DFT results

crystal; space group; case; functional; volume [Å^3/atom]
Pt2RuZn; P4/mmm, tetragonal; -; HSE12s; 14.2
As2Mg; I4122, tetragonal; at 1 GPa; PET-MAD-S 1.6 (machine-learned potential); 23.8
HfN3NbV; P312, trigonal; -; PET-OMat-S (machine-learned potential); 10.8
AlInN2; P-4m2; -; r2SCAN+D4; 12.7
La4P3Pt4Sb; Imm2, orthorhombic; -; r²SCAN; 22.4
Ag2Au2PdPtY2; C222, orthorhombic; -; PBEsol; 18.1
InGaS2Se; Cm; +0.75% biaxial strain in the (001) plane; MACE-MPA-0 (machine-learned potential); 26.8
CuLiMgZn; F-43m, cubic; -; LDA; 14.1
AlAsGa2InP3; Pm, monoclinic; -; PBEsol; 22.1
Al4SrY; F-43m, cubic; -; SevenNet-l3i5 (machine-learned potential); 21.8
GePTe3; R-3, rhombohedral; +1.5% biaxial strain in the (0001) plane; rVV10; 31.3
NbRu3Si2; P4/mmm, tetragonal; -; r²SCAN; 13.4